DFT results

In4SSeTe4 (space group Pm), on the lattice of Sb4SSeTe4 by rev-vdW-DF2 => density of states N(E) averaged over approximately EF ± 0.2 eV 0.172 states/eV per atom
ordered AlP0.8Sb0.2 (space group No. 82), -4.5% biaxial strain parallel to (001), zero out-of-plane strain by PET-OMAD-S (machine-learned potential) => ΔE vs. the undeformed cell 50.99 meV per atom, direction-averaged in-plane stress σip (positive for tension) -9.143 GPa
calcium palladium platinum germanide (Ca2PdPtGe6) (space group No. 38) by DFT-HSE06 => theoretical band gap Eg 0.00 eV
PbCdCu2S2Te2 (space group No. 42), P = 2 GPa by AM05 => density of states N(E) averaged over approximately EF ± 0.2 eV 0.314 states/eV per atom